Computed values

| crystal | symmetry | method | absolute value of eQV_zz/h at the calcium nucleus [MHz] | highest NQR transition frequency for Ca [MHz] | Vzz(Mg) [×10²¹ V/m²] | η of the EFG at Mg | absolute value of eQV_zz/h at the magnesium nucleus [MHz] | highest NQR transition frequency for Mg [MHz] |
|---|---|---|---|---|---|---|---|---|
| Cs2CaMgBi2 | P-4m2 | r2SCAN+rVV10 | 0.815 | 0.175 | 0.76 | 0.00 | 3.64 | 1.09 |